| compound | space group | system | method | remark | formation energy [eV] |
|---|---|---|---|---|---|
| Ta2PdC | R-3m | neutral Ta vacancy, 28-atom cell, from the pure elements | HSE06 | doubtful: it includes the strain energy of another functional's geometry | 3.27 |
| Ta2WV3C6 | C2/m | neutral tantalum on the vanadium site (site 2 of 2), relative to the pure elements, supercell of 24 atoms | mBEEF | doubtful: it includes the strain energy of another functional's geometry | -0.22 |
| Ti5Te8 | C2/m | neutral Ti interstitial, 26-atom cell, Te-rich | HSE06 | doubtful: it includes the strain energy of another functional's geometry | 1.87 |
| La5Co2Ge | Fmmm | neutral Ge-on-Co antisite, 32-atom cell, from the pure elements | BEEF-vdW | doubtful: it includes the strain energy of another functional's geometry | -1.09 |
| In5P2AsSb2 | Cm | neutral In vacancy (next to 2 As and 2 P), 30-atom cell, from the pure elements | GAM | doubtful | 3.22 |
| ScSb5Se3Te6 | P1 | neutral tellurium vacancy (site 1 of 6), relative to the pure elements, supercell of 30 atoms | LDA | doubtful: it includes the strain energy of another functional's geometry | 1.72 |
| Nb2Mo3S7Se3 | Cm | neutral sulfur on the molybdenum site (next to 4 S and 2 Se), relative to the pure elements, supercell of 45 atoms | rVV10 | - | 4.56 |
| Pb6S2SeTe3 | C2 | neutral oxygen interstitial, relative to the pure elements, supercell of 36 atoms | r2SCAN+rVV10 | doubtful: it includes the strain energy of another functional's geometry | 0.23 |
| W3RhB3 | Cmcm | neutral boron self-interstitial, relative to the pure elements, supercell of 42 atoms | r2SCAN | - | 3.37 |
| MgSc2In | Cmcm | neutral scandium on the indium site, relative to the pure elements, supercell of 32 atoms | SG4 | doubtful: it includes the strain energy of another functional's geometry | 1.93 |
| GdNi2O4 | I41/a | neutral oxygen vacancy, relative to the pure elements, supercell of 28 atoms | PBEsol | - | 3.25 |
| W2SSe2Te | P3m1 | neutral selenium on the tungsten site (next to 3 S and 3 Se), relative to the pure elements, supercell of 24 atoms | HSE06+D3(BJ) | doubtful: it includes the strain energy of another functional's geometry | 5.03 |
| Sr2MoAlO6 | Fm-3m | neutral oxygen self-interstitial, relative to the pure elements, supercell of 40 atoms | rev-vdW-DF2 | doubtful: it includes the strain energy of another functional's geometry | 0.89 |
| Zr3InC | C2/m | neutral zirconium vacancy (15-fold site), relative to the pure elements, supercell of 30 atoms | HSE06 | doubtful: it includes the strain energy of another functional's geometry | 4.95 |
| Mg3Au12In | P4/mmm | neutral gold vacancy (site 5 of 5), relative to the pure elements, supercell of 32 atoms | r2SCAN+rVV10 | - | 0.46 |
| Zr6CoCl15 | Im-3m | neutral Cl vacancy (site 1 of 2), 44-atom cell, from the pure elements | r2SCAN | - | 3.88 |
| La9Co2Sn3 | P-3m1 | neutral lanthanum vacancy (14-fold site), relative to the pure elements, supercell of 28 atoms | PBEsol | - | 2.18 |
| Pt5Ni6 | P1 | neutral Pt-on-Ni antisite (site 5 of 6), 33-atom cell, Ni-rich | r2SCAN | - | 0.19 |
| YPdZnGe2 | I-4m2 | neutral Zn vacancy, 25-atom cell, from the pure elements | HSE06 | doubtful: it includes the strain energy of another functional's geometry | 0.37 |
| BaIrRhO6 | P312 | neutral lithium interstitial, relative to the pure elements, supercell of 27 atoms | vdW-DF3-opt1 | doubtful: it includes the strain energy of another functional's geometry | -2.47 |
| Sr2ZrTiO6 | C2/m | neutral titanium on the zirconium site, relative to the pure elements, supercell of 40 atoms | LDA | doubtful: it includes the strain energy of another functional's geometry | 1.15 |
| Mg3ZnAl3Ge2 | P31m | neutral Zn-on-Al antisite, 27-atom cell, from the pure elements | LDA | doubtful: it includes the strain energy of another functional's geometry | -0.05 |
| Zr3Pt4Sb4 | I-42m | neutral antimony vacancy (8-fold site), relative to the pure elements, supercell of 33 atoms | HSE06 | doubtful: it includes the strain energy of another functional's geometry | 5.07 |
| HfSeH2 | R3m | neutral hafnium vacancy, relative to the pure elements, supercell of 32 atoms | r2SCAN | - | 6.53 |
| Nb5Ru3 | P4/mmm | neutral niobium vacancy (site 3 of 3), supercell size: 32 atoms, chemical potential limit: Ru-rich | r2SCAN | - | 1.57 |
| ZB InAs | - | neutral arsenic vacancy, supercell size: 32 atoms, chemical potential limit: In-rich | r2SCAN | - | 2.33 |
| C15 ZrFe2 | Fd-3m | neutral Zr vacancy, 24-atom cell, Fe-rich | SCAN | doubtful: it includes the strain energy of another functional's geometry | 2.58 |
| KTcO3 | P21/m | neutral oxygen vacancy (4-fold site), relative to the pure elements, supercell of 30 atoms | r2SCAN+rVV10 | - | 3.19 |
| La5Ag2Sb | I4/mcm | neutral lanthanum vacancy (12-fold site), relative to the pure elements, supercell of 32 atoms | r2SCAN | - | 1.27 |
| LaNi2GeN | C2/c | neutral nickel vacancy, relative to the pure elements, supercell of 30 atoms | r2SCAN | - | 1.34 |
| HfTi4C2N3 | C2/m | neutral nitrogen on the carbon site, relative to the pure elements, supercell of 30 atoms | PET-OMat-S (machine-learned potential) | - | -1.63 |
| post-perovskite MnGeO3 | - | neutral manganese vacancy, relative to the pure elements, supercell of 30 atoms | r2SCAN-L | not the ground state; doubtful: it includes the strain energy of another functional's geometry | 2.16 |